First-principles data

[r2SCAN's bands fitted to HSE06's (with spin-orbit coupling)] InSbS (C2/m): E_g of the adopted band structure in HSE06 with spin-orbit interaction = 1.34 eV